Benchmark for kalistrontite (K2Sr(SO4)2)

Density: calculated: DFT-r2SCAN 3.32 g/cm³; r2SCAN+rVV10 3.4 g/cm³ | expt.: 3.2 g/cm³ (kalistrontite); 3.32 g/cm³ (kalistrontite, X-ray density from cell)